Calculations on L10 FePt (space group P4/mmm) (+1% uniaxial strain along [100]) with HSE12s yield a lowest Γ-point phonon frequency excluding acoustic modes (imaginary reported as negative) of 160.5 1/cm.
Calculations on Mg₂Pd₃Sb (magnesium palladium antimonide) (space group P3̄m1) (biaxially strained by +2.4% in the (0001) plane, cell otherwise fixed) with AM05+SOC yield a near-Fermi-level density of states (DOS, window half-width ≈ 0.2 eV) of 0.355 states/eV per atom.
With AM05, we obtain for BaCl₆Si (space group Fm3̄m) (remark: doubtful) a harmonic mean of the directional hole effective masses of 3.087 m_e.
With r²SCAN+D3(BJ), we obtain for CaSn₂Se₃ (calcium tin selenide) (space group Immm) (under +1.5% shear between [001] and [010]) (remark: doubtful) a long-wavelength index of refraction (isotropic average) of 3.976.